Computed values

We ran PBEsol+DMFT on the (10-10) surface plane of Fe-Pt-Ni compound Fe2PtNi (R-3m) (4.5 Å slab) and found that its largest lasting moment of a d shell in the paramagnet is 2.728 μB and its largest instantaneous moment of a d shell is 2.881 μB.
We ran PBEsol on MnCo2Zn (Fm-3m) and found that its density of states within about 0.4 eV of the Fermi level is 1.102 states/eV per atom, its spin polarisation near the Fermi level is 48.97 %, its largest spin moment on one atom is 2.364 μB, its magnetocrystalline anisotropy (positive for an easy axis) is 0.000 meV/atom, its magnetocrystalline anisotropy per volume (positive for an easy axis) is 0.000 MJ/m³ and its orbital moment of the most magnetic element is 0.018 μB.